Formula  System  Method  Exit angle relative to the surface normal as the tungsten breaks free [degrees]  Parallel kinetic energy E∥ of W on clearing the surface [eV]  Slab kinetic energy as the W atom clears the surface [eV]  Largest substrate-atom displacement u_max at the instant the emitted W gets clear [Å]
initially bare W(110), then modified (added H: 14.2 per nm²)  recoil ejection of WH from the surface, kick along the outward normal to the group WH as a whole with ligands that it shared with its neighbours, which has 10 W-W, 2 W-H and 2 H-W bonds to the surface and whose W lies 1.10 Å below the highest atom, 0.85 nm² cell at 0 K, one trajectory after a recoil of 11.74 eV  r2SCAN molecular dynamics  25  0.15  0.84  0.38